## intermetallic VPt (Pm-3m)
r2SCAN results
theoretical density: 13.52 g/cc
mean nearest-neighbour distance: 2.697 angstrom
lattice parameter a: 3.115 angstrom
shortest interatomic distance involving Pt: 2.697 angstrom